First-principles data

- K<sub>2</sub>MoS<sub>3</sub> in P321, #150: DFT-r2SCAN ρ<sub>calc</sub> 2.74 g/cm³, energy relative to the most stable decomposition products 76 meV/atom, cohesive energy 3.79 eV per atom
- La2Tb3Mg3 in Pn-3m: DFT-PBE ρ<sub>calc</sub> 5.66 g/cm³, density of states at the Fermi energy 1.66 per eV per atom
- Li<sub>4</sub>CdWN<sub>4</sub> in I-42m, #121: r2SCAN+rVV10 ρ<sub>calc</sub> 5.77 g/cm³, cohesive energy 4.14 eV per atom
- manganese(II) metavanadate in C2, #5: r2SCAN+U ρ<sub>calc</sub> 2.68 g/cm³, energy relative to the most stable decomposition products 56 meV/atom
- YTi2Te4 in C2/m: DFT-r2SCAN ρ<sub>calc</sub> 5.75 g/cm³, energy relative to the most stable decomposition products 41 meV/atom, cohesive energy 4.34 eV per atom, density of states at the Fermi energy 0.33 per eV per atom
- La<sub>2</sub>Eu<sub>2</sub>C<sub>2</sub>Cl<sub>5</sub> in Immm, #71: r2SCAN+rVV10 ρ<sub>calc</sub> 4.87 g/cm³, energy relative to the most stable decomposition products 74 meV/atom, cohesive energy 5.22 eV per atom, density of states at the Fermi energy 0.39 per eV per atom
- tetragonal scheelite bismuth vanadium tetraoxide: r2SCAN+U ρ<sub>calc</sub> 7.05 g/cm³, energy relative to the most stable decomposition products -58 meV/atom; vs experiment: BiVO4 (pucherite, Pbcn): density = 6.63 g/cm³ (calculated from unit cell, X-ray)
- FeMoO4 in I-4m2: r2SCAN+U ρ<sub>calc</sub> 2.26 g/cm³, energy relative to the most stable decomposition products 88 meV/atom; vs experiment: FeMoO4 (β (MnMoO4 type, monoclinic), C2/m): density = 4.368 g/cm³ (X-ray density)
- thorium uranium phosphide (Th8UP) in I4/mmm: DFT-r2SCAN ρ<sub>calc</sub> 11.03 g/cm³, energy relative to the most stable decomposition products 264 meV/atom, cohesive energy 5.72 eV per atom, density of states at the Fermi energy 1.17 per eV per atom
- cupric dichromate in P1, #1: r2SCAN+U ρ<sub>calc</sub> 3.47 g/cm³, energy relative to the most stable decomposition products 25 meV/atom
- KMgPd2H6 in Fm-3m: DFT-r2SCAN ρ<sub>calc</sub> 4.79 g/cm³, cohesive energy 2.66 eV per atom, density of states at the Fermi energy 0.113 per eV per atom
- silver(I) iodate in P2<sub>1</sub>2<sub>1</sub>2<sub>1</sub>, #19: DFT-PBEsol ρ<sub>calc</sub> 6.21 g/cm³; vs experiment: AgIO3 (orthorhombic, Pca21): density = 5.89 g/cm³
- YMnZn in P6<sub>3</sub>/mmc, #194: DFT-r2SCAN ρ<sub>calc</sub> 5.54 g/cm³, cohesive energy 3.15 eV per atom, density of states at the Fermi energy 0.536 per eV per atom
- NaGeCl<sub>3</sub> in R3c, #161: rev-vdW-DF2 ρ<sub>calc</sub> 2.59 g/cm³, energy relative to the most stable decomposition products 6 meV/atom
- LaCo2 in P6/mmm: DFT-PBE ρ<sub>calc</sub> 7.38 g/cm³, energy relative to the most stable decomposition products 20 meV/atom, cohesive energy 4.82 eV per atom, density of states at the Fermi energy 1.23 per eV per atom
- benitoite-type BaTiGe<sub>3</sub>O<sub>9</sub>: r2SCAN+rVV10 ρ<sub>calc</sub> 4.46 g/cm³, energy relative to the most stable decomposition products 33 meV/atom, cohesive energy 5.65 eV per atom
- Th2S3-type dititanium trioxide: DFT-r2SCAN ρ<sub>calc</sub> 5.30 g/cm³, energy relative to the most stable decomposition products -21 meV/atom, cohesive energy 6.74 eV per atom; vs experiment: Ti2O3 (R-3c): density = 4.56 g/cm³, cohesive energy = 6.641 eV per atom (heats of formation)
- Li4CuCl5 in P2/c: DFT-r2SCAN ρ<sub>calc</sub> 2.51 g/cm³, cohesive energy 3.42 eV per atom
- Mn<sub>3</sub>W<sub>2</sub>Br<sub>12</sub> in P2/m, #10: r2SCAN+U+rVV10 ρ<sub>calc</sub> 5.22 g/cm³
- lithium trifluoroberyllate in C2, #5: DFT-r2SCAN ρ<sub>calc</sub> 2.11 g/cm³, energy relative to the most stable decomposition products 40 meV/atom, cohesive energy 4.95 eV per atom
- CeTa<sub>2</sub>Si<sub>2</sub>N in P4/mmm, #123: DFT-PBE ρ<sub>calc</sub> 9.48 g/cm³, cohesive energy 6.69 eV per atom, density of states at the Fermi energy 1.08 per eV per atom
- CoMnSe<sub>2</sub> in Cm, #8: r2SCAN+rVV10 ρ<sub>calc</sub> 5.48 g/cm³, energy relative to the most stable decomposition products 79 meV/atom, cohesive energy 4.00 eV per atom
- NaSi2BO6 in P-1: DFT-r2SCAN ρ<sub>calc</sub> 3.56 g/cm³, energy relative to the most stable decomposition products 152 meV/atom, cohesive energy 6.03 eV per atom
- LiNiFeO<sub>4</sub> in Imma, #74: DFT-r2SCAN ρ<sub>calc</sub> 4.68 g/cm³, energy relative to the most stable decomposition products 88 meV/atom, cohesive energy 4.63 eV per atom